1. titanium cobalt palladium germanide (Ti3Co2PdGe3) (No. 38): LDA (remark: doubtful: it includes the strain energy of another functional's geometry) TiPdGe–TiCoGe mixing energy (P31m endmembers as reference) 14.92 meV atom⁻¹